[HSE06] Ba3RuFe2O9 (space group P-3m1, trigonal), neutral vacant oxygen site (next to 1 Fe and 1 Ru), supercell of 30 atoms: density of states within about 0.4 eV of the Fermi level = 0.007 states/eV per atom, net spin moment of the cell = 26 μB, largest spin moment on one atom = 4.157 μB
[r2SCAN+D3(BJ)-ATM] Cs2CaI4 (space group I4/mmm), Se substituting for I (2-fold site), 1 in 20 (remark: doubtful: the cell's symmetry or starting geometry may have kept it from a lower structure): substitution energy = 2.7 eV
[BEEF-vdW] PtSe (space group Fm-3m): bulk modulus = 116 GPa
[LDA] Ag3O4 (space group P2_1/c, monoclinic): calculated band gap = 0.0 eV
[r2SCAN] PdPt3P2Te6 (space group C2/m, monoclinic): density of states within about 0.4 eV of the Fermi level = 0.337 states/eV per atom, energy of mixing from Pd2PTe3 and Pt2PTe3 in the P-3m1 structure = 3.522 meV/atom
[HSE12s] WTi2VC4 (space group R3m, rhombohedral), (11-20)-oriented surface, thickness t = 4.5 Å: work function = 4.3 eV
[r2SCAN] Ta2CN (space group P3m1, trigonal), (11-20)-oriented surface, thickness t = 4.8 Å: calculated band gap = 0.0 eV
[TASK] SnZrO3 (space group R-3, rhombohedral): hole mass (harmonic mean over directions) = 0.614 m_e
[LC-ωPBE] Ag2Cu4As2Se3S5 (space group Cm): calculated band gap = 5.7 eV
[HSE06] Ca2AuO2Br (space group R-3m), (11-20) surface, 7.5 Å film: calculated smallest direct gap = 3.648 eV
[PET-OMAD-S (machine-learned potential)] YZr2Ga (space group Cmcm, orthorhombic): lowest optical phonon at the zone centre (negative if imaginary) = 60.53 cm⁻¹
[rev-vdW-DF2] TaWMo2N4 (space group C2, monoclinic), neutral carbon interstitial, 24-atom supercell, referenced to the pure elements (remark: doubtful: it includes the strain energy of another functional's geometry): defect formation energy = 3.6 eV
[LAK] Y6P5Bi (space group C2/m, monoclinic): density of states within about 0.4 eV of the Fermi level = 0.095 states/eV per atom
[r2SCAN+SOC] rock-salt YS (space group Fm-3m), (001) surface, 10.9 Å film: work function = 2.3 eV
[vdW-DF-C09] ZrNb2MoS8 (space group Pmm2, orthorhombic) (remark: doubtful: it includes the strain energy of another functional's geometry): energy of formation = -1.4 eV per atom
[AM05] W2Ru2Cu3Ni (space group Fmmm, orthorhombic) (remark: doubtful: it includes the strain energy of another functional's geometry): energy of formation = 0.2 eV per atom
[r2SCAN] Cu2ZrTeS2 (space group C2/m): mean distance from Te to its 3 nearest neighbours = 2.712 Å, mean distance from S to its 3 nearest neighbours = 2.397 Å
[PET-OMat-S (machine-learned potential)] CrIr5 (space group P4/mmm): volume = 14 Å³ per atom
[PET-MAD-S 1.6 (machine-learned potential)] La4Pt2Pd6Al7Ni (space group P-42m, tetragonal), distant dopant pair: interaction energy of the pair (negative for attraction) = 0.011 eV
[rSCAN] Cs2SnCl4I2 (space group I4/mmm, tetragonal): hole mass (harmonic mean over directions) = 1.321 m_e
[rVV10] Sn3GeSe4 (space group Pm): lattice constant a = 4.579 Å, lattice constant b = 4.166 Å, lattice constant c = 11.68 Å
[PBEsol] RhCo2 (space group P4/nmm, tetragonal), (100)-oriented surface, thickness t = 5.2 Å: density of states within about 0.2 eV of the Fermi level = 1.385 states/eV per atom, spin polarisation near the Fermi level = -35.86 %, largest spin moment on one atom = 1.964 μB
[HSE06] Mg2Sc3Ag (space group P4/mmm): bulk modulus = 60 GPa
[rSCAN] AlB2-type ScB2 (space group P6/mmm), C substituting for B, 1 in 16: density of states within about 0.4 eV of the Fermi level = 0.273 states/eV per atom
[optB88-vdW] ordered Hf0.5Ti0.5Ge2 (space group C2/m, monoclinic), (110)-oriented surface, thickness t = 11.8 Å: work function = 4.3 eV
[vdW-DF2] hcp Sn, (11-20)-oriented surface, thickness t = 10.1 Å: work function = 4.3 eV [experimental value: Sn (phase not stated): work function 4.42 eV (polycrystal, not well substantiated, contact potential difference)]
[r2SCAN] Ti3WIr2, slab model of the (110) surface, parent-cubic {110} orientation, thickness of about 9 Å, with replacement of the outermost iridium by rhodium: work function = 4.5 eV
[PBEsol] NiAu4Sn10 (space group R-3m): density of states within about 0.4 eV of the Fermi level = 0.465 states/eV per atom, shear modulus (Hill average) = 7.27 GPa, Young's modulus (Hill average) = 21.16 GPa, elastic constant C11 = 95.40 GPa, elastic constant C12 = 72.48 GPa, elastic constant C13 = 68.83 GPa
[GAM] stannite-type Cu2ZnSnSe4, zirconium substitutional on copper, 1 of 10 replaced (remark: doubtful: the moment doesn't fit the electron count, so bands are partly filled on this k-mesh): net spin moment of the cell = 0.553 μB, largest spin moment on one atom = 0.218 μB
[r2SCAN] Ru2Ir2Co (space group R3m, rhombohedral) (remark: doubtful): lowest optical phonon at the zone centre (negative if imaginary) = 75.95 cm⁻¹
[HSE06] Cs2Cd2SnTe4 (space group C2/m), (010) surface, 4.6 Å film: mean distance to the nearest neighbour = 2.971 Å, distance between the film's outermost nuclei = 2.695 Å, shortest distance between two atoms = 2.704 Å
[PBEsol] CoPt3 (space group Pm-3m), Na substituting for Pt, 1 in 24: density of states within about 0.4 eV of the Fermi level = 1.283 states/eV per atom, spin polarisation near the Fermi level = -45.23 %, net spin moment of the cell = 21.55 μB, largest spin moment on one atom = 1.918 μB